First-principles data

* Hf3As(101) surface (space group C2/c, #15): DFT (r2SCAN) surface energy γ 1.95 J/m²
* AlGeP(11-20) surface (space group P3m1, #156): r²SCAN+rVV10 ionization potential (IP) 5.25 eV
* Sr2SBr2 (space group P-3m1, #164): r²SCAN+rVV10 bulk modulus 22 GPa
* IrMg2Gd (space group Cmcm, #63): r²SCAN+rVV10 V/N 21.4 A^3/atom
* PdY3Si3 (space group C2/m, #12): DFT (r2SCAN) net magnetic moment μ 0.00 Bohr magnetons per atom
* CaNi2Ge2 (space group I4/mmm), (001) surface: RPA, on RPBE's structures E_ads^RPA(CO) -0.47 eV
* scandium disilicate(001) surface (space group P-1, #2): DFT (r2SCAN) ΔE_ads(NH3) at a metal/metalloid cation site -1.23 eV
* RhYO3 (space group Pnma, #62): r²SCAN, harmonic r2SCAN-calculated lowest optical vibrational frequency at Γ (minus sign for imaginary modes) 72 cm-1, highest q = 0 phonon frequency from the analytic part of the r2SCAN dynamical matrix 618 cm-1, r2SCAN frequency of the softest cell-doubling mode (imaginary shown as negative) 58 cm-1, frequency of the leading phonon instability in r²SCAN (negative, 0 if no mode is unstable) 0 cm-1, highest frequency in the r²SCAN phonon dispersion 655 cm-1, mode-averaged phonon frequency ω_avg from the r2SCAN meta-GGA 352 cm-1
* Cu3Pd2La3(10-10) surface (space group P-62m, #189): DFT (r2SCAN) work function φ 2.91 eV
* HfMoSi (space group Pnma): DFT (r2SCAN) density 10.18 g/cm³, decomposition energy ΔEd (compound minus competing phases) -63 meV atom⁻¹, cohesive energy Ec 6.29 eV atom⁻¹, DOS at the Fermi level 0.38 per eV per atom
* Mo2Ta2C3(31-1) surface (space group C2/m, #12): RPBE RPBE Ead(CO) -1.306 eV
* copper(I) fluoride (space group Fm-3m, #225): DFT (r2SCAN) (remark: the magnetic order is undecided) maximum magnetic moment on an individual atom 0.06 μB, spontaneous magnetization 0.03 T, abs((N_↑ − N_↓)/(N_↑ + N_↓)) at EF 85 %, E(lowest non-FM order) − E(FM) 1.4 meV per magnetic atom